1. the aqueous cleavage of the Si-N bond of Si(NH2)F2-NHSiH3 (a cluster model of silicon nitride) by HF with H3PO4, 3 further explicit waters, etchant at 1 mol/L, its parts already together, associative path: LC-ωPBE-D3(BJ)/SMD//B3LYP-D4 (remark: this method missed its lab check; no saddle was found, so a constrained structure stands in for it) relative Gibbs energy of TS1 (Si-O bond forming and H transfer, 25 °C, separated reactants taken as zero) 41.5 kJ mol⁻¹
2. 4H-SiC (P63mc), B on Si's site next to Cl on C's site, in its lowest form at each charge: HSE (remark: not checked against measurements) hydrostatic strain-induced shift in formation energy for charge state q = +1 at ΔV/V = -1.5%, with EF at the valence band maximum 92 meV, hydrostatic strain-induced shift in formation energy for charge state q = +1 at ΔV/V = +1.5%, with EF at the valence band maximum -94 meV, ΔE_form (-2% biaxial strain, (001) plane, q = +1, EF at VBM) 345 meV, ΔE_form (+2% biaxial strain, (001) plane, q = +1, EF at VBM) -243 meV, ΔE_form (-1% strain, uniaxial stress ∥ [100], q = +1, EF at VBM, most stable orientation) 87 meV, ΔE_form (+1% strain, uniaxial stress ∥ [100], q = +1, EF at VBM, most stable orientation) -56 meV
3. a-In-Zn-O (cation ratio In:Zn = 1:2), Zn atom (bonded to 4 O; 3.19 Å from the defect) at interstitial H (charge -1; as H on metal; nearest metals Zn at 1.8 Å, In at 2.0 Å, Zn at 2.8 Å, Zn at 3.0 Å and In at 3.0 Å): LAK on r²SCAN geometries (remark: such values missed their lab check; a learned potential made the glass; usually not the lowest form at this charge) ⁶⁷Zn quadrupole coupling C_Q (eQV_zz/h) 18.9 MHz
4. reaction Mo(N(CH3)2)4(NH)* + H* → Mo(N(CH3)2)3(NH)* + HN(CH3)2* on Mo/N-terminated β-Mo2N(001): rev-vdW-DF2 (remark: this method puts whole depositions too far uphill) reaction energy for separately adsorbed reactants and products -0.92 eV
5. P21/c Hf₀.₇₅Zr₀.₂₅O₂ with 12.5% of the cations replaced by Gd, charge-balanced by O vacancies at 3.12% site concentration, zero pressure, one Hf₂₁Zr₇Gd₄O₆₂ SQS: r²SCAN+rVV10 εr^S (static, mean) 17.8, lowest principal static dielectric constant at constant strain 15.3, intermediate principal value of the clamped static dielectric tensor 18.4, maximum principal value of the clamped static dielectric tensor (constant strain) 19.8
6. layered hexagonal GaN alloyed with Zn and Zr (8.33% and 8.33% of the cation sublattice, respectively), flat layers imposed, -2% biaxial strain relative to the wurtzite phase's (0001) plane, one Ga₄₀Zn₄Zr₄N₄₈ SQS cell: LDA (remark: not checked against measurements) unit-cell edge length a 3.133 Å, unit-cell parameter c 5.226 Å
7. adsorbed CH₂CCHC on Al/Ru-terminated RuAl(110): rev-vdW-DF2 shortest interfacial C–Ru bond, adsorbate C to surface Ru 2.02 Å, shortest interfacial C–Al bond, adsorbate C to surface Al 2.09 Å, longest C-C bond length in the adsorbate 1.43 Å, maximum C-H bond length within the adsorbate 1.10 Å
8. amorphous SiO₂ with a free OH density of 1.4 nm⁻², etch step (*O)SiF3 + HCl(g) → *OH + SiClF3(g) (HCl breaking the last Si-O back bond; once the site has reacted with 2 HF), surface Si with pre-reaction bonds to F of 1.56, 1.57 and 1.58 Å and to O of 1.59 Å, of which the 1.59 Å one breaks, lateral cell area 1.45 nm²: HSE06-D3(BJ)//r²SCAN+rVV10 (remark: one patch of a glass that a learned potential made; one site of one small amorphous model; the surface is metastable, as it has a lower form) calculated electronic band gap of the thin slab prior to the step, with surface states included 6.79 eV, HOMO level of the slab before the etch step (E_vac = 0) -8.91 eV, E_LUMO − E_vac of the slab before reaction -2.13 eV, calculated Eg of the thin slab at the TS, surface states included 6.38 eV, calculated HOMO–LUMO gap of the thin slab after the step (including surface states, any gaseous product removed) 6.77 eV, top of the slab's occupied states relative to vacuum at the end of the step, with any evolved gas removed -8.55 eV
9. beta-Si3N4 (P63/m), interstitial Ir, charge +1, spin 1, about S6 symmetry, nucleus: Si with 4 N at 1.72 to 1.76 Å, 3.47 Å from the atom with the most spin, mean of 6 alike: HSE (remark: the isotropic part lacks core polarization) isotropic HFCC of ²⁹Si 1.83 MHz, anisotropic ²⁹Si hyperfine constant b (A∥ = a + 2b) -0.30 MHz
10. c-boron nitride, Si-Si pair (Si_B–Si_B), charge +1, spin 1/2, about C2v symmetry, nucleus: N with 4 B at 1.53 to 1.57 Å, 3.92 Å from the atom with the most spin, mean of 2 alike: PBEsol on HSE06 geometries isotropic part of the nitrogen-14 hyperfine tensor 8.87 MHz, ¹⁴N anisotropic hyperfine constant b (A∥ = a + 2b) 0.25 MHz, e²Qq/h (¹⁴N) -0.25 MHz, site spin magnetisation (Voronoi-cell integration) 0.006 electrons
11. chlorinated monoclinic HfO2(-111), with 9.2 Cl per nm², ligand transfer Cl* + Htfac → tfac* + HCl (tfac = trifluoroacetylacetonate), which hands tfac to a top Hf atom (originally bonded to 4 O and 3 Cl), 1.31 nm² cell: ωB97M-V//r²SCAN+rVV10 (remark: not checked against measurements; a far lower form of the product probably exists; includes the strain of a crowded layer) energy of reaction between the separated reactants and the separated products 0.30 eV, final-state energy before desorption, relative to the separated reactants 0.10 eV, product desorption energy 0.20 eV
12. ZB indium monophosphide, P-P pair (P_In–P_In), most stable configuration of each charge state: HSE CTL (+2/0) referenced to the valence band edge, cell volume changed hydrostatically by -1.5% 1.139 eV, CTL (+2/0) referenced to the valence band edge, cell volume changed hydrostatically by +1.5% 1.123 eV, charge transition level ε(+2/0) relative to the VBM at -2% biaxial strain in the (001) plane, most favorable defect orientation 1.050 eV, charge transition level ε(+2/0) relative to the VBM at +2% biaxial strain in the (001) plane, most favorable defect orientation 1.017 eV, defect level E(+2/0) − Ev in the most stable orientation, uniaxially stressed along [110] to -1% strain 1.066 eV, defect level E(+2/0) − Ev in the most stable orientation, uniaxially stressed along [110] to +1% strain 1.125 eV
13. the reaction Si(CH3)2(N(C(CH3)(NCH(CH3)2))(CH(CH3)2))* → iPr-amd* + Si(CH3)2* on Co(0001), iPr-amd: N,N'-diisopropylacetamidinate: harmonic transition-state theory on r²SCAN+rVV10//rev-vdW-DF2 (remark: the same calculation in rev-vdW-DF2 missed its lab check on barriers; its magnetic state may differ from rev-vdW-DF2's) log10(kf/s⁻¹) at 200 °C 5.9, log10(kf/s⁻¹) at 300 °C 7.2, log10(kf/s⁻¹) at 400 °C 8.1, log10 of the reverse rate constant in s⁻¹ at 300 °C, per site at unit coverages 2.4
14. Zr_Ru substitutional defect in amorphous Ru₄₆W₂₈N₂₆, sample mean, one value per site: RPBE on r²SCAN geometries (remark: not checked against measurements; a learned potential made the glass; the glass settled further at some sites; only 2 sites gave a value) substitution energy relative to bulk Zr and bulk Ru -1.51 eV
15. α-Al2O3 (R-3c), Hf on Al's site next to Zn on Al's site, charge +1, spin 1/2, about C1 symmetry, nucleus: O with 4 Al at 1.86 to 1.99 Å, 2.4 Å from the atom with the most spin: DD-PBE0 on HSE06 geometries (remark: HSE06, which gave the structure, may spread the hole too far) isotropic hyperfine parameter a for ¹⁷O -14.4 MHz, A_dip(¹⁷O) (A∥ = A_iso + 2A_dip) -16.0 MHz, electric quadrupole interaction constant eQV_zz/h of O-17 2.82 MHz, site spin magnetisation (Voronoi-cell integration) 0.091 electrons
16. a single In adatom at a B step (with a triangular microfacet) of Al(111): transition-state theory on r²SCAN+rVV10 (remark: this method missed its lab check on barriers; the prefactor is assumed, and may be tenfold off) exchange rate per path for step descent at 25 °C 6e+08 s⁻¹, exchange rate per path for step descent at 100 °C 2.7e+09 s⁻¹, exchange rate per path for step descent at 250 °C 1.5e+10 s⁻¹, exchange rate per path for step descent at 400 °C 3.9e+10 s⁻¹
17. rutile tin(IV) oxide, In-Sb pair (In_Sn–Sb_Sn), most stable configuration of each charge state: DD-r²SCAN (remark: not checked against measurements) V_rel (q = 0) 1.1 Å3, dE_f/dε for biaxial strain in the (001) plane, tension positive, q = 0 -13 meV/%, dE_f/dε (uniaxial stress ∥ [100], tensile ε > 0, q = 0) -3 meV/%
18. α-gallium mononitride, H-N pair (Hᵢ–Nᵢ), total magnetic moment 1 μB for q = +1 and 0 μB for q = 0: DD-r²SCAN (remark: such barriers missed their lab check, and real ones can be far lower) classical activation energy for electron capture at charge +1, from the CC diagram 0.37 eV, Marcus activation energy for electron capture by the defect in charge state +1 0.17 eV, Marcus-theory energy barrier to hole capture, initial charge 0 0.33 eV
19. fluorinated β-Ga₂O₃(010) with 2.9 terminal and 8.7 bridging F per nm², Cl atom (bonded to 2 Ga of the surface) of reacted HfCl4 (split into Cl3Hf (on F and Ga) and Cl (on Ga)), adsorption density 0.73 nm⁻²: r²SCAN ΔSCF on r²SCAN+rVV10 geometries (remark: its lab check passed, but had no case like this; the surface is metastable, as it has a lower form; other products may be lower) binding energy Eb of the chlorine 2p3/2 level with respect to the vacuum level of the surface without adsorbates (calibrated to one measured line) 205.97 eV
20. rhodium monosilicide (RhSi) (Pnma), O atoms randomly occupying interstitial sites, defect-to-lattice-site ratio 12.0:100: r²SCAN on PBEsol geometries (remark: a cell changed shape, which a film might not allow) N(EF) 0.30 states/(eV atom)
21. MgZnO2 (Pmc21), Na on Mg's site, an ordered alloy: r²SCAN with HSE06 band edges + a polaron self-interaction correction (remark: this method missed its lab check on levels) zero-phonon line for electron capture in charge state 0 2.69 eV, E_rel (e⁻ capture at q = 0) 0.70 eV, average vibrational quantum for electron capture by a centre of charge 0 56 meV, lower limit on the Huang–Rhys factor for electron capture by a center of charge 0 12.5, classical nonradiative multiphonon (NMP) barrier for electron capture in charge state 0 1.41 eV, FWHM at 300 K of the luminescence from electron capture by a centre of charge 0 0.52 eV
22. aqueous cleavage of the Si-N bond of Si(SiH3)3-NHSiH3 (a cluster model of silicon-rich nitride) by F⁻, 3 additional explicit water molecules, 1 M etchant, associative mechanism: r²SCAN-D4/SMD//B3LYP-D4 (remark: this method missed its lab check) G_rel of the reactant complex (RC) at 25 °C, with the infinitely separated reactants set to zero 29.8 kJ mol⁻¹, Gibbs free energy of the first transition state (Si-F bond formation) relative to the separated reactants at 25 °C 55.2 kJ mol⁻¹, ΔG for forming the first intermediate, an adduct, from the separate reactants at 25 °C 38.5 kJ mol⁻¹, ΔG‡(TS2, H transfer) measured from the separated reactants at 25 °C 66.4 kJ mol⁻¹, Gibbs free energy of the second intermediate (adduct) relative to the separated reactants at 25 °C 67.5 kJ mol⁻¹
23. a-In-Zn-O (cation ratio In:Zn = 2:1), Zn atom (bonded to 4 O; 3.13 Å from the defect) at an O vacancy holding one H (charge +1; as H on metal; the missing O was bonded to 3 In and 1 Zn; nearest metals In at 2.0 Å, Zn at 2.2 Å, In at 2.2 Å, In at 2.7 Å and Zn at 3.3 Å): LAK on r²SCAN geometries (remark: such values missed their lab check; a learned potential made the glass) ⁶⁷Zn quadrupole coupling C_Q (eQV_zz/h) 25.9 MHz
24. clean rutile TiO₂(110), C atom (in C6H18HfN3; bonded to 3 H and N; one of 6 alike) of the adsorbed product of the step Hf(NMe2)4 → Hf(NMe2)3* + NMe2*, adsorption density 0.87 nm⁻²: r²SCAN ΔSCF on r²SCAN+rVV10 geometries (remark: not checked against measurements; the product may have lower forms) C 1s binding-energy shift relative to gas-phase Hf(NMe2)4 (C bonded to 3 H and N), averaged over 8 atoms of this kind -0.04 eV, ΔBE_initial(C 1s) vs. C bonded to 3 H and N in gas-phase Hf(NMe2)4, 8-atom mean 1.35 eV, ΔBE_final(C 1s) vs. gas-phase TDMAHf, C with 3 H and N neighbours, mean over 8 such atoms -1.39 eV